At the mBJ level, SnSi3 (P3) shows a calculated band-gap energy of 0.91 eV.